Simulation summary

r2SCANh gives V(N)× (next to 1 Al and 3 Ga) in Ga4Al3N3P4 in Cm (cell size N_atoms = 42) (remark: doubtful) a total spin magnetic moment of the cell of 0.500 μ_B and a largest local spin magnetic moment μ_spin of 0.054 μ_B.

DFT-PBEsol predicts that V(As)× in Sc5As3 in P63/mcm (arsenic-rich, 32 atoms/cell) has an E_form of 4.43 eV.

DFT-PBEsol predicts that A15 Cr3Pt in Pm-3n has a DOS within ~0.4 eV of E_F of 1.368 states/eV per atom.

hybrid DFT (HSE06) gives a (100)-oriented film of Mg3Pt7 (~14 Å thick ({110} of the parent cubic lattice), outermost Mg replaced by In) an electron work function of 4.42 eV.

PET-MAD-S 1.6 (machine-learned potential) gives the (100) BaMgAuGa2 surface in Imm2 (11.1-Å-thick slab) a surface energy per unit area of 0.92 J/m^2.

hybrid DFT (HSE06) predicts that the (11-20) surface of SrGaSiH in P3m1 (4.2 Å film) has a calculated minimum vertical band gap of 1.624 eV.

BLYP+D3 predicts that the (100) BaSr3Sb2O surface in I4mm (7.4-Å-thick slab) has an electron work function of 1.85 eV.

N12 gives B(C) (site 4 of 5) in Ti3VWC5 in R3m (1/20 substitution) a DOS within ~0.4 eV of E_F of 0.367 states/eV per atom.

DFT (r2SCAN) gives Zn(Ti) in C15 TiCo2 (1/8 substitution) a DOS within ~0.4 eV of E_F of 1.324 states/eV per atom.

hybrid DFT (HSE06) gives the (11-20) SrNiCuSi surface in R3m (10.1-Å-thick slab) (remark: doubtful: it includes the strain energy of another functional's geometry) a surface energy per unit area of 1.15 J/m^2.

rev-vdW-DF2 predicts that the (010) HfPtSi surface in P21/m (5.8-Å-thick slab) (remark: doubtful: it includes the strain energy of another functional's geometry) has a surface energy per unit area of 2.55 J/m^2.

PET-MAD-S 1.6 (machine-learned potential) predicts that Hf2ZnC in P63/mmc has a B_0 of 121 GPa.

DFT (r2SCAN) gives CdSr3CaO5 in Cm a ρ of 5.232 g/cm3, a ⟨d_NN⟩ of 2.441 Å, a lattice parameter a of 11.71 Å, a unit cell dimension b of 3.557 Å, a unit-cell edge length c of 8.670 Å and a conventional-cell β of 119.5 °.

DFT-PBEsol predicts that Sn(Ru) in B20 RuGe (1/16 substitution) (remark: doubtful) has a substitution energy of 2.27 eV.

BLYP gives a neutral O vacancy in YAlO2S in P4mm (40-atom cell, from the pure elements) (remark: doubtful: it includes the strain energy of another functional's geometry) an E_form of 6.19 eV.

TM predicts that Rb2KMnF6 in I4/m (remark: doubtful: the run may have ended in a false, metastable or unconverged electronic or spin state) has a largest local spin magnetic moment μ_spin of 1.851 μ_B.

DFT (LDA) predicts that Br substituting for S (site 1 of 3) in Cu2ZnSnS4 in Pmn21 (1 in 16) (remark: doubtful: it includes the strain energy of another functional's geometry) has a substitution energy of 0.68 eV.

PET-MAD-S 1.6 (machine-learned potential) gives HfTi2SiC4 in P3m1 (remark: without LO-TO splitting) an ω_max(Γ) of 866 cm⁻¹.

DFT (r2SCAN) predicts that the (10-10) surface of Ti3Al in P63/mmc (9.9 Å film) has a ⟨d_NN⟩ of 2.741 Å, a z_max − z_min of the slab's atomic positions of 8.140 Å and a smallest interatomic separation of 2.683 Å.

r2SCAN+SOC predicts that Hf2CuGe2 in C2/m has a DOS within ~0.2 eV of E_F of 0.381 states/eV per atom.

PET-OMat-S+D3(BJ) (machine-learned potential) predicts that Br(I) in Ba2AgO6I in R-3 (1/4 substitution) has a substitution energy of 3.79 eV.

PBEsol+DMFT predicts that Ni2Cu5 in Immm has a largest persistent d-electron local moment in the paramagnet of 0.173 μ_B, a maximum equal-time d-shell moment of 0.973 μ_B and a quasiparticle mass enhancement 1/Z of 1.512.

OFR2 predicts that Ti4Ir3 in P-1 has a DOS within ~0.4 eV of E_F of 0.824 states/eV per atom.

DFT-PBEsol gives the (110) Cu7Al3 surface in C2/m (3.6-Å-thick slab) (remark: doubtful: the cells may differ in a second way, such as a distortion that only some of them made, so their differences needn't come from the stated change) a surface energy per unit area of 1.67 J/m^2.